Simulation summary

When Mn on the Si site at the (101) twin boundary in MnP-type NiSi (0.99 solute atoms/nm²) is calculated with RPBE (remark: not checked against measurements; a lower structure may exist), the segregation energy at the most favourable site relative to the corresponding bulk NiSi site, negative if bound is -0.36 eV.